Simulation summary

Task: estimate the DD-r²SCAN result for Ag on Ti's site in rutile TiO2 (P42/mnm) (net spin 0 μB at charge +1 and 1 μB at charge 0) (remark: the same atoms are lower as another defect; depends on the cell's size; such values missed their lab check).
Answer: vertical emission energy if radiative (electron capture at charge +1) 1.87 eV

Q: What does DD-r²SCAN give for interstitial H in monoclinic HfO2 (P21/c) (net spin 1 μB at charge 0 and 0 μB at charge -1) (remark: one charge is never the lowest (negative U); the host also self-traps holes; such values missed their lab check)?
A: The vertical emission energy if radiative (hole capture at charge -1) is 1.43 eV and the vertical photoionization energy (hole release from charge 0) is 5.27 eV.

Task: estimate the HSE06 result for zinc-site tin (Sn_Zn) in zinc-blende ZnS (total spin moment of 1 μB in the +1 charge state and 0 μB in the 0 charge state) (remark: such energies were too low in their lab check).
Answer: vertical emission energy if radiative (electron capture at charge +1) 0.94 eV, vertical photoionization energy (electron release from charge 0) 2.18 eV, vertical emission energy if radiative (hole capture at charge 0) 1.20 eV and vertical photoionization energy (hole release from charge +1) 2.44 eV

Task: estimate the r2SCAN result for silicon-site iridium (Ir_Si) in beta-silicon nitride (net magnetization 1 μB (q = -2), 0 μB (q = -3), metastable geometry for q = -2) (remark: the spin is unsure; such energies were too low in their lab check).
Answer: vertical emission energy if radiative (electron capture at charge -2) 0.35 eV, vertical photoionization energy (electron release from charge -3) 2.80 eV, vertical emission energy if radiative (hole capture at charge -3) 2.19 eV and vertical photoionization energy (hole release from charge -2) 4.64 eV

Task: estimate the HISS result for interstitial technetium (Tc_i) in c-silicon (total spin moment of 0 μB in the +1 charge state and 1 μB in the 0 charge state) (remark: such values missed their lab check).
Answer: vertical emission energy if radiative (electron capture at charge +1) 0.59 eV, vertical photoionization energy (electron release from charge 0) 0.63 eV, vertical emission energy if radiative (hole capture at charge 0) 0.79 eV and vertical photoionization energy (hole release from charge +1) 0.83 eV

Q: What does DD-r²SCAN give for a tin–vacancy defect pair (Sn_Ga–V_N) in wurtzite gallium nitride (total spin moment of 0 μB in the +2 charge state and 1 μB in the +1 charge state) (remark: such values missed their lab check)?
A: The vertical emission energy if radiative (electron capture at charge +2) is 0.31 eV, the vertical photoionization energy (electron release from charge +1) is 1.75 eV, the vertical emission energy if radiative (hole capture at charge +1) is 1.94 eV and the vertical photoionization energy (hole release from charge +2) is 3.38 eV.

Q: What does r2SCAN give for Br on O's site in alpha-Al2O3 (R-3c) (net spin 0 μB at charge +5 and 1 μB at charge +4) (remark: it has rearranged away from the named sites; one charge is never the lowest (negative U); an unsure charge correction; such energies were too low in their lab check)?
A: The vertical emission energy if radiative (electron capture at charge +5) is 4.80 eV and the vertical photoionization energy (hole release from charge +5) is 2.35 eV.

Task: estimate the HISS result for a phosphorus–vacancy defect pair (P_Si–V_O) in low quartz (silica) (net magnetization 1 μB (q = +2), 0 μB (q = +1), metastable geometry for q = +1) (remark: such values missed their lab check).
Answer: vertical emission energy if radiative (electron capture at charge +2) 4.30 eV, vertical photoionization energy (electron release from charge +1) 8.25 eV, vertical emission energy if radiative (hole capture at charge +1) 0.72 eV and vertical photoionization energy (hole release from charge +2) 4.67 eV

Q: What does r2SCAN give for zirconium-site rhenium (Re_Zr) in monoclinic zirconia (P21/c) (net magnetization 0 μB (q = -3), 1 μB (q = -4), metastable geometry for q = -3) (remark: one charge is never the lowest (negative U); a lower electronic state was found; the host also self-traps holes; such energies were too low in their lab check)?
A: The vertical emission energy if radiative (hole capture at charge -4) is 2.43 eV.

Q: What does DD-r²SCAN give for gallium-site silver (Ag_Ga) in IGZO (P2/m) (cation-ordered structure, total magnetic moment 0 μB for q = 0 and 1 μB for q = -1) (remark: such values missed their lab check)?
A: The vertical emission energy if radiative (electron capture at charge 0) is 1.17 eV, the vertical photoionization energy (electron release from charge -1) is 3.12 eV, the vertical emission energy if radiative (hole capture at charge -1) is 0.96 eV and the vertical photoionization energy (hole release from charge 0) is 2.92 eV.

Task: estimate the r2SCAN result for Tc on Ga's site in beta-Ga2O3 (C2/m) (on the Ga site with 6 O neighbours at a mean 2.00 Å, net spin 1 μB at charge +3 and 2 μB at charge +2, in a metastable form at charge +3) (remark: one charge would lose its carrier to a band; such energies were too low in their lab check).
Answer: vertical emission energy if radiative (electron capture at charge +3) 2.51 eV

Task: estimate the HISS result for a vacancy of C in 4H-SiC (P63mc) (on the quasi-cubic site of C, net spin 1 μB at charge +1 and 0 μB at charge 0, in a metastable form at charge 0) (remark: a lower electronic state was found; such values missed their lab check).
Answer: vertical emission energy if radiative (electron capture at charge +1) 0.83 eV, vertical photoionization energy (electron release from charge 0) 2.37 eV, vertical emission energy if radiative (hole capture at charge 0) 1.32 eV and vertical photoionization energy (hole release from charge +1) 2.85 eV

Q: What does HSE06 give for interstitial boron (B_i) in zinc-blende Si0.5Ge0.5 (F-43m) (ordered-alloy cell, spin magnetization 0 μB with defect charge +1 and 1 μB with defect charge 0, defect charge +1 taken in a metastable atomic arrangement) (remark: one charge is never the lowest (negative U); such energies were too low in their lab check)?
A: The vertical emission energy if radiative (electron capture at charge +1) is 0.39 eV, the vertical photoionization energy (electron release from charge 0) is 0.73 eV, the vertical emission energy if radiative (hole capture at charge 0) is 0.36 eV and the vertical photoionization energy (hole release from charge +1) is 0.70 eV.

Task: estimate the DD-r²SCAN result for gallium-site titanium (Ti_Ga) in zinc-blende gallium arsenide (total spin moment of 1 μB in the 0 charge state and 2 μB in the -1 charge state) (remark: such values missed their lab check).
Answer: vertical emission energy if radiative (electron capture at charge 0) 0.13 eV, vertical photoionization energy (electron release from charge -1) 0.29 eV, vertical emission energy if radiative (hole capture at charge -1) 1.05 eV and vertical photoionization energy (hole release from charge 0) 1.22 eV

Q: What does HSE06 give for a germanium vacancy (V_Ge) in diamond-cubic germanium (Fd-3m) (net magnetization 1 μB (q = -1), 2 μB (q = -2), metastable geometry for q = -1) (remark: the spin is unsure; less sure for a partly filled level; depends on the cell's size; such energies were too low in their lab check)?
A: The vertical emission energy if radiative (electron capture at charge -1) is 0.43 eV, the vertical photoionization energy (electron release from charge -2) is 0.48 eV, the vertical emission energy if radiative (hole capture at charge -2) is 0.31 eV and the vertical photoionization energy (hole release from charge -1) is 0.36 eV.